{"formula": "the reaction Ru(C2H5)Cp(CO)2* → RuCp(CO)2* + C2H5* on Ru(0001) precovered with 7.5 CO per nm²", "case": "1.59 nm² cell", "xc": "rev-vdW-DF2", "TS Ru···C distance (bond cleavage) [angstrom]": 2.63, "imaginary frequency of the transition state (magnitude, rigid slab) [1/cm]": 307, "net Bader charge of the adsorbate at the transition state [e]": -0.48, "ΔZPE‡ (forward) [eV]": -0.07}